We ran rev-vdW-DF2 on MoCl₅(ads) → MoCl₄(ads) + Cl(ads) on Mo(110) at an Al precoverage of 14.3 nm⁻² (lateral cell area: 1.12 nm²) (remark: this method missed its lab check on clean surfaces' barriers) and found that its transition-state energy relative to the gas-phase reactant is -4.21 eV.